DFT results

Compound & Symmetry & System & Theory & Remark & Result \\
\hline
Rh (rhodium metal) & Fm-3m & interstitial-interstitial H–O complex, supercell: 108 sites, separation: 2.20 Å, shared host neighbors: none, Rh neighbors: 3 for H, 4 for O & r2SCAN & - & relaxation volume change ΔV$_{rel}$ on pairing 0.5 Å^3; maximum host-atom displacement 0.27 Å; Bader charge on H -0.09 e; closest H-Rh contact 1.73 Å; Bader charge on O -0.85 e; closest O-Rh contact 1.91 Å \\
NbN (niobium mononitride) & P-6m2 & Hf on the Nb site (HfNb) & PBEsol on r²SCAN geometries & not checked against measurements & heat of solution of hafnium (references: bulk Hf and bulk Nb) -0.37 eV \\
amorphous SiO$_{2}$ containing one OH for every six silicon atoms (simulated as Si$_{36}$O$_{75}$H$_{6}$) & - & reaction Si-OH + CH3OH → Si-OCH3 + H2O of one molecule with one Si-OH bond, single typical site, bond length 1.61 Å, target Si coordination: 4 O, leaving O coordination: 1 H and 1 Si, angle to the bond at O: 127° & PBE0-D3(BJ) on r²SCAN+rVV10 geometries & not checked against measurements; the glass is a bond-switching model & pre-reaction complex (PRC) formation energy from the free gas molecule and the empty glass host -0.45 eV \\
CH3CH adsorbed on Al-terminated NiAl(100) & - & - & RPBE//rev-vdW-DF2 & the same calculation in rev-vdW-DF2 missed its lab check & formation energy relative to CH$_{4}$(g) and H$_{2}$(g) 1.37 eV \\
wurtzite zinc(II) oxide & P6$_{3}$mc & Mo on the Zn site (MoZn), charge +3, spin 1/2, about Cs symmetry, nucleus: O with 3 Zn at 1.95 to 1.98 Å and 1 Mo at 2.16 Å, 2.16 Å from the atom with the most spin & PBEsol on HSE06 geometries & - & isotropic hyperfine parameter a for ¹⁷O 1.69 MHz; axial component of the ¹⁷O hyperfine tensor, (A∥ − A$_{iso}$)/2 -1.61 MHz; integrated spin magnetization in the atom's Voronoi volume 0.018 electrons \\
interstitial H in amorphous Al-Sn-Zn oxide (Al:Sn:Zn = 1:2:4) & - & - & DD-PBE0 & a learned potential made the glass; not checked against measurements; a larger cell would probably lower r2SCAN's barrier at some sites & standard deviation over sites of the lowest single-hop barrier, charge -1, from H on metal to a hydroxyl 0.38 eV \\
reaction Mo(CH2CHCH2)Cp(CO)2* → MoCp(CO)2* + CH2CHCH2* on Mo(321) precovered with 1.8 (Cp) per nm² & - & 1.67 nm² surface supercell & r²SCAN+rVV10//rev-vdW-DF2 & the same calculation in rev-vdW-DF2 missed its lab check on clean surfaces' barriers; the barrier may be far too high, as the path may not begin at the reactant's lowest pose; DFT didn't follow the whole path & transition-state energy referenced to the vapour-phase reactant -4.96 eV \\
amorphous In2O3 (in cells of 150 atoms) & - & - & HSE06 & a learned potential made the glass & valence band maximum (VBM) composition, In part 6 %; valence band maximum (VBM) composition, O part 94 % \\